Simulation summary

1. bilayer of BiTeI (Te-Bi-I from the bottom) on BiTeI (I-Bi-Te from the bottom) with its upper layer shifted 7/12 of the cell's long diagonal from AcB BaC stacking, sites lettered from the bottom, anions in capitals, AcB CbA is at 1/3: r2SCAN+rVV10 (remark: not checked against measurements) energy relative to AcB CbA stacking 1.06 meV per unit cell, perpendicular distance between facing atomic planes of neighbouring layers 3.278 angstrom